Computed values

| compound | system | theory | remark | mean length of the Bi atom's bonds to the host (in the top atomic layer (a covered site)) [Å] |
|---|---|---|---|---|
| H-terminated GaP(001)-(2×2) | neutral Bi atom on P's site, one H on each dimer, 1.18 nm² cell | r²SCAN+rVV10 | includes a rearrangement of the surface | 2.70 |